DFT results

Compound & Space group & System & Method & Remark & Result \\
\hline
PTaO$_{4}$ & Cm, No. 8 & - & r2SCAN & - & m$_{h}$* (harmonic average over directions) 1.796 mₑ \\
Be$_{2}$Zn$_{3}$S$_{4}$Se & I$\bar{4}$m2, No. 119 & - & PBE0+SOC & - & computed E$_{gap}$ 4.5 eV \\
NaLiAu$_{2}$F$_{8}$ & C2/m, No. 12 & +3.6% biaxial strain in the (001) plane, other dimensions held & evGW@r²SCAN & - & computed minimum vertical band gap 8.215 eV \\
triclinic CaGe$_{2}$O$_{5}$ & - & - & LDA & doubtful: it includes the strain energy of another functional's geometry & formation enthalpy -2.4 eV atom⁻¹ \\
CdHg$_{4}$S$_{3}$Te$_{2}$ & Cm, No. 8 & - & Stillinger-Weber (force field) & - & Debye characteristic temperature from elastic data 177.6 K \\
Zn2STe & P3m1 & -1.2% biaxial strain in the (11-20) plane & PET-OMat-S (machine-learned potential) & without LO-TO splitting & top zone-centre optical mode 316 cm-1 \\
Ca$_{2}$SrWO$_{6}$ & C2/m, No. 12 & - & PBEsol & - & bulk elastic modulus 114 GPa \\
NaB2NbO6 & R-3 & - & GW (G0W0 from HSE06) & - & computed E$_{gap}$ 5.9 eV \\
Cu2SnTe3 & Imm2 & -1.6% biaxial strain in the (001) plane & r2SCAN & without LO-TO splitting & top zone-centre optical mode 189 cm-1 \\
NaMnCl3 & R-3 & +1.5% biaxial strain in the (11-20) plane & PBEsol & - & maximum atom-resolved spin moment 4.445 μ_B; E$_{strained}$ − E$_{unstrained}$ 1.359 meV atom⁻¹; avg. in-plane stress (+ = tension) 0.629 GPa \\
MgPb$_{2}$Se$_{3}$ & P$\bar{3}$m1, No. 164 & -1.2% biaxial strain in the (0001) plane & LDA & - & V/N 25 Å³/atom \\
HgSb2F8 & C2/m & - & r2SCAN & - & average electron effective mass 1.40 mₑ \\
MgAuAgIn & F$\bar{4}$3m, No. 216 & - & PBEsol & - & c$_{44}$ 51.62 GPa; direction-averaged ω$_{p}$ 7.653 eV; directionally averaged resistivity–mean free path product 11.30 10⁻¹⁶ Ω m²; Poisson's ratio (Hill) 0.397 \\
Pb$_{4}$Hg$_{2}$SnTe$_{7}$ & R3m, No. 160 & - & MACE-MPA-0 (machine-learned potential) & - & wavenumber of the lowest-lying optical phonon at the Brillouin zone centre (negative if imaginary) -26.15 cm-1 \\
Zn$_{2}$InGa & P4/mmm, No. 123 & - & SG4 & - & wavenumber of the lowest-lying optical phonon at the Brillouin zone centre (negative if imaginary) 30.96 cm-1 \\
FeMn$_{4}$Ni$_{4}$ & I4/mmm, No. 139 & - & BEEF-vdW & not the ground state; doubtful & average DOS within approximately ±0.4 eV of the Fermi level 1.249 states/eV per atom; spin polarization around the Fermi energy 8.29 %; maximum atom-resolved spin moment 2.130 μ_B \\